DFT-r2SCAN gives an O atom (bonded to 2 In and 1 Ga at 1.91 to 2.12 Å) in amorphous InGaZnO4 of low density (4.75 g/cm³) (defect-free, quenched sample 4) (remark: such values missed their lab check; a learned potential made the glass) a ¹⁷O C_Q of 5.95 MHz and an EFG tensor asymmetry of 0.14.